Calculated properties

Formula, Space group, Method, Volume [Å³/atom]
Al8Ag, "I4/mmm, No. 139", EAM (force field), 16.6